Computed values

single In atom adsorbed on Cu(110) by RPBE (remark: the same calculation in r2SCAN+rVV10 missed its lab check on barriers) → ΔE_hop, easy direction 0.157 eV, hopping diffusion barrier along the second easiest direction 0.506 eV, exchange diffusion barrier with a surface atom 0.273 eV
single Mn atom adsorbed on Pd(111) by PBEsol (remark: the same calculation in r2SCAN+rVV10 missed its lab check on barriers) → ΔE_hop, easy direction 0.102 eV